- amorphous (SiO2)0.529(B2O3)0.257(Al2O3)0.213: DFT (r2SCAN) (remark: a learned potential made the glass) DC dielectric constant 4.81
- amorphous Zn56Ge24In20 oxide: DFT (r2SCAN) (remark: a learned potential made the glass) DC dielectric constant 12.3
- amorphous (SnO2)0.46(ZnO)0.46(WO3)0.08: DFT (r2SCAN) (remark: a learned potential made the glass) DC dielectric constant 14.8
- amorphous (Al2O3)0.333(TiO2)0.667: DFT (r2SCAN) (remark: a learned potential made the glass) DC dielectric constant 18.1
- amorphous (Al2O3)0.376(MgO)0.34(CaO)0.241(B2O3)0.043: DFT (r2SCAN) (remark: a learned potential made the glass) DC dielectric constant 8.94
- amorphous (SiO2)0.671(B2O3)0.176(MgO)0.153: DFT (r2SCAN) (remark: a learned potential made the glass) DC dielectric constant 4.33
- amorphous (Al2O3)0.274(TiO2)0.459(HfO2)0.268: DFT (r2SCAN) (remark: a learned potential made the glass) DC dielectric constant 17.1
- amorphous (Al2O3)0.306(ZrO2)0.387(Ta2O5)0.169(Nb2O5)0.137: DFT (r2SCAN) (remark: a learned potential made the glass) DC dielectric constant 16.5
- amorphous (BaO)0.23(TeO2)0.77: DFT (r2SCAN) (remark: a learned potential made the glass) DC dielectric constant 18.9
- amorphous Si31As24Se45 (at.%): DFT (r2SCAN) (remark: a learned potential made the glass) DC dielectric constant 8.25
- amorphous (SiO2)0.582(B2O3)0.199(Y2O3)0.113(Al2O3)0.106: DFT (r2SCAN) (remark: a learned potential made the glass) DC dielectric constant 6.51
- amorphous (Ta2O5)0.331(ZrO2)0.496(Al2O3)0.173: DFT (r2SCAN) (remark: a learned potential made the glass) DC dielectric constant 18.1
- amorphous (Ta2O5)0.465(WO3)0.425(Nb2O5)0.11: DFT (r2SCAN) (remark: a learned potential made the glass) DC dielectric constant 20.1
- amorphous (In2O3)0.307(HfO2)0.353(SnO2)0.248(WO3)0.092: DFT (r2SCAN) (remark: a learned potential made the glass) DC dielectric constant 17.4
- amorphous Zr52Sr33La15 oxide: DFT (r2SCAN) (remark: a learned potential made the glass) DC dielectric constant 19.9
- amorphous Ge22As29Sb10Te39 (at.%): DFT (r2SCAN) (remark: a learned potential made the glass) DC dielectric constant 25.3
- amorphous Al0.51Ba0.39Hf0.1O0.856N0.333: DFT (r2SCAN) (remark: a learned potential made the glass) DC dielectric constant 12.6
- amorphous (Y2O3)0.71(Ta2O5)0.29: DFT (r2SCAN) (remark: a learned potential made the glass) DC dielectric constant 20.2
- amorphous (ZnO)0.767(In2O3)0.072(SnO2)0.122(Ga2O3)0.039: DFT (r2SCAN) (remark: a learned potential made the glass) DC dielectric constant 14.3
- amorphous Te50As40Ge10: DFT (r2SCAN) (remark: a learned potential made the glass) DC dielectric constant 20.6
- amorphous Si0.85Mg0.15O1.368N0.321: DFT (r2SCAN) (remark: a learned potential made the glass) DC dielectric constant 5.65
- amorphous As5Se95: DFT (r2SCAN) (remark: a learned potential made the glass) DC dielectric constant 7.95
- amorphous Hf52Sr19Si18Zr11 oxide: DFT (r2SCAN) (remark: a learned potential made the glass) DC dielectric constant 13.2
- amorphous La0.85Al0.09Si0.06O1.151N0.253: DFT (r2SCAN) (remark: a learned potential made the glass) DC dielectric constant 26.0